Simulation summary

HSE06 gives the complex formed by substitutional N on the O site and substitutional Zr on the Hf site (NO–ZrHf) in ferroelectric orthorhombic hafnia (charge 0, spin 1/2, on the O site with 3 Hf at a mean 2.10 Å, about C1 symmetry, nucleus: O with 3 Hf at 2.04 to 2.14 Å, 2.81 Å from the atom with the most spin) (remark: the electron may be partly the host's own) a p-projected spin magnetization within the atom's PAW sphere of 0.019 electrons.
HSE06 gives the complex formed by substitutional Sc on the Zr site and an O vacancy (ScZr–VO) in baddeleyite (zirconium dioxide) (charge 0, spin 1/2, on the O site with 3 Zr at a mean 2.09 Å, about C1 symmetry, nucleus: O with 2 Zr at 2.03 to 2.06 Å and 1 Sc at 2.13 Å, 3.62 Å from the atom with the most spin) a p-projected spin magnetization within the atom's PAW sphere of 0.010 electrons.